First-principles data

[r2SCAN+rVV10] O6Os2Rb beta-pyrochlore: atomisation energy per atom = 5.26 eV/atom